hexagonal Si5C (P-6m2), -3% uniaxial deformation along [1-100] by PET-OMAD-S (machine-learned potential) => average volume per atom 16 Å³ per atom
tetragonal ZnTiN2 (I-42d), shear strain of +1.12% between the [001] and [100] directions by DFT-PBEsol => theoretical smallest direct gap 2.500 eV